When interstitial-type O defect near the boundary of non-crystalline Al2O3 on non-crystalline SiO2 (z = 2.7 Å into a-Al2O3 (z = 0 at interface 1), bonding neighbors: q = 0, 1 Al + 1 Si, and q = -2, 3 Al) is calculated with r2SCAN (remark: one site in one model; shallow levels aren't counted; includes a wider rearrangement of the stack; the defect moves or rebonds away from this site), the lowest-formation-energy charge state with the Fermi level at the valence band edge of amorphous Al2O3 is 0.00 e and the most stable charge state when EF lies at the CBM of a-Al2O3 is -2 e.